First-principles data

formula & space group & functional & result \\
\hline
Li2Ga (311) surface & Cmcm & r2SCAN & vacuum work function 3.5 eV \\
CsVW2S6 & P-62m & HSE06 & computed min. direct gap 1.68 eV; computed energy gap including spin-orbit interaction 1.51 eV \\